interstitial oxygen in low-density amorphous InGaZnO4 (5.24 g/cm³), charge 0, as a peroxide ion, with O bonded to Zn at 2.11 Å, In at 2.21 Å, and O bonded to Ga at 1.90 Å, In at 2.25 Å
functional: r2SCAN
remark: a learned potential made the glass
bond distance R_O–O: 1.498 Å
highest harmonic frequency from a partial Hessian of the defect atoms only: 841 cm-1
mean QTAIM charge of those O atoms: -0.71 e

(O2)_i in amorphous In–Ga–Zn–O (In:Ga:Zn = 4:1:1), charge -2, as a peroxide ion, with O bonded to Zn at 2.03 Å, In at 2.23 Å, Zn at 2.37 Å, and O bonded to In at 2.18 Å, In at 2.22 Å
functional: r2SCAN
remark: a learned potential made the glass
bond distance R_O–O: 1.488 Å
highest harmonic frequency from a partial Hessian of the defect atoms only: 888 cm-1
mean QTAIM charge of those O atoms: -0.72 e

(O2)_i in amorphous In–Ga–Zn–O (In:Ga:Zn = 2:1:2), charge -1, as a superoxide ion, with O bonded to Zn at 2.47 Å, and O bonded to Zn at 2.04 Å, Zn at 2.16 Å
functional: r2SCAN
remark: a learned potential made the glass; in a larger cell the conduction band may take its electrons
bond distance R_O–O: 1.329 Å
highest harmonic frequency from a partial Hessian of the defect atoms only: 1157 cm-1
mean QTAIM charge of those O atoms: -0.41 e

interstitial O2 in a-In2O3, charge -1, as a superoxide ion, with O bonded to In at 2.30 Å, In at 2.43 Å, and O bonded to In at 2.40 Å
functional: r2SCAN
remark: a learned potential made the glass
bond distance R_O–O: 1.350 Å
highest harmonic frequency from a partial Hessian of the defect atoms only: 1052 cm-1
mean QTAIM charge of those O atoms: -0.43 e

molecule of O2 occupying an interstice in an amorphous oxide of In and Ga in the atomic ratio 1:1, charge -2, as a peroxide ion, with O bonded to Ga at 2.02 Å, In at 2.27 Å, In at 2.36 Å, and O bonded to Ga at 2.07 Å, In at 2.27 Å
functional: r2SCAN
remark: a learned potential made the glass
bond distance R_O–O: 1.476 Å
highest harmonic frequency from a partial Hessian of the defect atoms only: 891 cm-1
mean QTAIM charge of those O atoms: -0.73 e

O interstitial in 3:1:2 (In:Ga:Zn) amorphous In-Ga-Zn oxide, charge 0, as a peroxide ion, with O bonded to Ga at 1.95 Å, Zn at 2.38 Å, and O bonded to Zn at 1.98 Å, In at 2.40 Å, In at 2.50 Å
functional: r2SCAN
remark: a learned potential made the glass
bond distance R_O–O: 1.512 Å
highest harmonic frequency from a partial Hessian of the defect atoms only: 834 cm-1
mean QTAIM charge of those O atoms: -0.74 e

O interstitial in 2:3:1 (In:Ga:Zn) amorphous In-Ga-Zn oxide, charge 0, as a peroxide ion, with O bonded to In at 2.13 Å, In at 2.19 Å, and O bonded to Ga at 2.00 Å, Zn at 2.01 Å
functional: r2SCAN
remark: a learned potential made the glass
bond distance R_O–O: 1.468 Å
highest harmonic frequency from a partial Hessian of the defect atoms only: 919 cm-1
mean QTAIM charge of those O atoms: -0.70 e